Simulation summary

| formula | space group | theory | magnetic moment [μB per atom] |
|---|---|---|---|
| ScHfAsP | #194 | r²SCAN+rVV10 | 0.00 |
| HfRh3 | Pm-3m | r2SCAN | 0.00 |